First-principles data

1. AlTa2W8 in C2/m: r2SCAN E_form -0.01 eV per atom
2. Ba2SbGeAs in P2_1/m: HSE06 (remark: doubtful: it includes the strain energy of another functional's geometry) E_form -0.91 eV per atom
3. InSb2Se4 in Cm, Cm ordering: r2SCAN+D3(BJ) E_form -0.35 eV per atom
4. LaRuGe2 in P21/m: PBEsol E_form -0.72 eV per atom
5. Tl2CrFCl3 in Immm: vdW-DF2 E_form -1.80 eV per atom
6. Ti2Cr2C3 in R3m: r2SCAN (remark: doubtful: it includes the strain energy of another functional's geometry) E_form -0.35 eV per atom
7. ZnAl4As4Te in R3m: optB86b-vdW E_form -0.45 eV per atom
8. Pb2TaO4 in I4/mmm: MACE-MPA-0 (machine-learned potential) E_form -1.93 eV per atom
9. Ta4Nb5 in P-3m1: LDA (remark: doubtful: it includes the strain energy of another functional's geometry) E_form 0.00 eV per atom
10. Ta4TiCrFe2 in P4/mmm: LDA (remark: doubtful: it includes the strain energy of another functional's geometry) E_form -0.15 eV per atom
11. Mn3NiAl4 in Fmmm: PBEsol E_form -0.33 eV per atom
12. TaRh3 in P6_3/mmc: LDA (remark: doubtful: it includes the strain energy of another functional's geometry) E_form -0.60 eV per atom
13. ordered InP0.375Sb0.625 in Cm, ordering with Cm symmetry, 46% of pairs unlike: PET-OMat-S (machine-learned potential) E_form -0.12 eV per atom
14. Y3Co2Pb3 in C2/m: PBEsol E_form -0.34 eV per atom
15. Zr3Co2In3 in P-62m: r2SCAN E_form -0.37 eV per atom
16. Hf4NbN4 in I4/m: r2SCAN E_form -1.66 eV per atom
17. MgMo5S8 in F-43m: MACE-MPA-0 (machine-learned potential) E_form -0.57 eV per atom
18. Nb3Ir4Ge4 in Immm: r2SCAN E_form -0.38 eV per atom
19. In4AuSb5 in R-3m: HSE06 E_form -0.01 eV per atom
20. ordered Sr1.5Ca1.5Pb5 in C2: r2SCAN+SOC (remark: doubtful: it includes the strain energy of another functional's geometry) E_form -0.57 eV per atom
21. ReMo3O12 in Im-3m: HSE06 (remark: doubtful: it includes the strain energy of another functional's geometry) E_form -1.70 eV per atom
22. Cs3KAg2Sb2 in Pm: r2SCAN E_form -0.50 eV per atom
23. AuPt2CoGe2 in P-6m2: MS1 (remark: doubtful: it includes the strain energy of another functional's geometry) E_form 0.03 eV per atom
24. CaLaAuZn in F-43m: SCAN+rVV10 E_form -0.68 eV per atom